Simulation summary

A (110) film of FeRh (about 11 Å thick, with Zr for the outermost Fe) was studied in DFT-PBE, where its net magnetic moment μ equals 1.16 μB/atom.